Computed values

Formula & Space group & System & Method & Remark & Result \\
\hline
C$_2$N$_2$NbTi$_3$ & No. 166 & external pressure of 12 GPa & SOGGA & - & mean density of states in a window of roughly ±0.2 eV centred on E$_F$ 0.340 states/eV per atom \\
S$_3$SrV & No. 221 & lattice fixed to that of SrSiS$_3$ & TM & - & mean density of states in a window of roughly ±0.2 eV centred on E$_F$ 0.598 states/eV per atom; electron spin polarization in an energy window around E$_F$ 57.15 %; largest single-site spin moment (m$_{max}$) 0.870 μB \\
RuPt & P4/mmm & +3.38% shear strain between [001] and [100] & DFT-r2SCAN & - & mean density of states in a window of roughly ±0.2 eV centred on E$_F$ 1.340 states/eV per atom; ⟨v$_F$⟩ 4.829 10⁵ m/s; strain-induced change in total energy 11.18 meV per atom; shearing stress (τ) 7.164 GPa \\
Cu$_3$O$_6$Sc & No. 65 & - & TPSS & - & mean density of states in a window of roughly ±0.2 eV centred on E$_F$ 0.659 states/eV per atom \\
Cr$_3$Ge$_2$V$_3$ & No. 155 & - & r2SCAN+rVV10 & - & mean density of states in a window of roughly ±0.2 eV centred on E$_F$ 0.462 states/eV per atom \\
alpha′-Ag3In & Pm-3m & +2.4% uniaxial strain along [110], other dimensions held & SCAN & - & mean density of states in a window of roughly ±0.2 eV centred on E$_F$ 0.290 states/eV per atom; ⟨v$_F$⟩ 12.74 10⁵ m/s \\
S$_5$TeVW$_2$ & No. 156 & - & rVV10 & - & mean density of states in a window of roughly ±0.2 eV centred on E$_F$ 0.228 states/eV per atom; electron spin polarization in an energy window around E$_F$ -65.85 %; Hill shear modulus 32.87 GPa; Young's modulus E in the Hill approximation 82.11 GPa; elastic constant C$_{11}$ 191.3 GPa; elastic constant C$_{12}$ 46.17 GPa \\
Nb$_7$Ta$_3$ & No. 12 & - & DFT-r2SCAN & - & mean density of states in a window of roughly ±0.2 eV centred on E$_F$ 1.361 states/eV per atom \\
AlB$_4$NP$_4$ & No. 160 & external pressure of 20 GPa & GFN1-xTB (tight binding) & - & mean density of states in a window of roughly ±0.2 eV centred on E$_F$ 0.326 states/eV per atom \\
In$_2$Ir$_4$MoW & No. 123 & - & TM & - & mean density of states in a window of roughly ±0.2 eV centred on E$_F$ 0.489 states/eV per atom \\
Ba$_2$In$_4$IrPt & No. 38 & - & DFT-PBEsol & doubtful & mean density of states in a window of roughly ±0.2 eV centred on E$_F$ 0.387 states/eV per atom \\
MgPb$_2$Se$_4$Zn & No. 47 & - & DFT (LDA) & - & mean density of states in a window of roughly ±0.2 eV centred on E$_F$ 0.179 states/eV per atom \\